Computed values

[r²SCAN] crystalline W₃TaN₄ on top of a-HfO₂, with 2 O/nm² at the interface (remark: a learned potential made the glass; this method failed its lab check): effective workfunction Φ_eff = 5.112 eV
[r²SCAN+rVV10] film of cubic NbC(100) on orthorhombic Ag₂GeO₃(001): shortest interatomic distance across the interface = 2.02 Å, interface dipole barrier = -1.95 eV
[r²SCAN+rVV10] F-43m AlP(110) on P-4m2 InGaP2(100) [zincblende (110)], fit 2 (remark: not checked against measurements): valence-band edge of AlP above that of InGaP₂ = -0.81 eV, conduction-band edge of AlP above that of InGaP₂ = -0.31 eV
[r²SCAN+rVV10] film of cubic Mg₂Si(111) on hexagonal BeO(101̄0): work of separation per unit area = 0.60 J/m², shortest interatomic distance across the interface = 2.18 Å, interface dipole barrier = 0.36 eV
[r²SCAN] PdSi in contact with GaN(0001): interface energy E_int = 1.06 J/m²
[r²SCAN] ScCu in contact with InAs(110): interface energy E_int = -1.16 J/m²
[r²SCAN] Cd in contact with ZnTe(001): interface energy E_int = 0.23 J/m²
[r²SCAN+rVV10] film of orthorhombic Cu₃Sn(100) on cubic ScRh₃(111): work of separation per unit area = 3.56 J/m², shortest interatomic distance across the interface = 2.62 Å, ΔΦ (Cu₃Sn relative to ScRh₃) = 0.43 eV
[r²SCAN+rVV10] ε-TaN-structured TaN(112̄0) with a Pd(111) overlayer (remark: this method failed its lab check): interface separation energy = 2.49 J/m², Wad (capped at 2γ_metal) = 2.49 J/m², contact angle = 71 degrees
[HSE06 + SOC] Al₀.₄₃₇₅Ga₀.₅₆₂₅As₀.₆₈₇₅P₀.₃₁₂₅/Ge heterostructure, coherently strained to (110)-oriented GaAs: valence-band edge of Al₀.₄₃₇₅Ga₀.₅₆₂₅As₀.₆₈₇₅P₀.₃₁₂₅ above that of Ge = -0.983 eV, calculated band gap Eg of Al₀.₄₃₇₅Ga₀.₅₆₂₅As₀.₆₈₇₅P₀.₃₁₂₅ = 1.959 eV, calculated band gap Eg of Ge = 0.711 eV
[r²SCAN+rVV10 with HSE06 band edges] cubic RbCaF₃(100) covered by tetragonal Ag₂BaGeS₄(001): valence-band edge of Ag₂BaGeS₄ above that of RbCaF₃ = 5.05 eV, conduction-band edge of Ag₂BaGeS₄ above that of RbCaF₃ = -2.04 eV
[r²SCAN+rVV10] film of hexagonal Pd₂Si(101̄0) on orthorhombic Cu₂HgSiSe₄(110) (remark: this method failed a lab check: work of separation): work of separation per unit area = 1.07 J/m²
[r²SCAN with HSE06 band edges] V₂B₃ in contact with InGaAs₂(001) (remark: this method failed its lab check): n-SBH = -0.17 eV, p-SBH = 0.69 eV
[HSE06 + SOC] Mg0.125Cd0.1875Zn0.6875O/Zn0.8125Cd0.1875O heterostructure, coherently strained to (0001)-oriented Zn0.8125Cd0.1875O: conduction-band edge of Zn0.8125Cd0.1875O above that of Mg0.125Cd0.1875Zn0.6875O = -0.178 eV, calculated band gap Eg of Mg₀.₁₂₅Cd₀.₁₈₇₅Zn₀.₆₈₇₅O = 2.283 eV, calculated band gap Eg of Zn0.8125Cd0.1875O = 1.956 eV
[r²SCAN+rVV10 with HSE06 band edges] cubic PbSe(100) covered by orthorhombic In₄Te₃(010): valence-band edge of In₄Te₃ above that of PbSe = 0.24 eV
[r²SCAN+rVV10] film of hexagonal Tc(0001) on rhombohedral YOF(0001) (remark: this method failed a lab check: work of separation): work of separation per unit area = 0.68 J/m²
[r²SCAN+rVV10] film of tetragonal SnO₂(100) on cubic CaO(100): work of separation per unit area = 0.52 J/m², shortest interatomic distance across the interface = 2.60 Å, interface dipole barrier = 1.56 eV
[HSE06 + SOC] GaSb/In₀.₇₅Al₀.₁₈₇₅Ga₀.₀₆₂₅As heterostructure, coherently strained to (110)-oriented GaSb: conduction-band edge of In₀.₇₅Al₀.₁₈₇₅Ga₀.₀₆₂₅As above that of GaSb = -0.802 eV, valence-band edge of GaSb above that of In₀.₇₅Al₀.₁₈₇₅Ga₀.₀₆₂₅As = 0.639 eV, calculated band gap Eg of GaSb = 0.593 eV, calculated band gap Eg of In₀.₇₅Al₀.₁₈₇₅Ga₀.₀₆₂₅As = 0.430 eV
[r²SCAN+rVV10] P-31m Ta2N(10-10) on Ima2 Ca2Ga2O5(010): shortest interatomic distance across the interface = 1.95 Å, interface dipole barrier = 0.61 eV
[r²SCAN+rVV10] film of orthorhombic Co₂Si(001) on trigonal AlAsO₄(011̄2): shortest interatomic distance across the interface = 1.75 Å, interface dipole barrier = -1.52 eV
[r²SCAN+rVV10] film of cubic TaIr₃(110) on rhombohedral B₆P(011̄2) (remark: this method failed a lab check: work of separation): work of separation per unit area = 4.17 J/m²
[r²SCAN+rVV10 with HSE06 band edges] NbSe₂–1L antimonene interface (remark: this method failed a lab check: a barrier's change between two contacts, against spectra): n-SBH = 1.454 eV, p-SBH = 0.015 eV
[r²SCAN+rVV10] film of cubic C(100) on hexagonal MoN(101̄0) (remark: this method missed its lab check): film's static dielectric constant along the surface normal = 5.81
[r²SCAN+rVV10] Fm-3m LaBi(100) on Fm-3m NaF(100): shortest interatomic distance across the interface = 2.63 Å, interface dipole barrier = 1.93 eV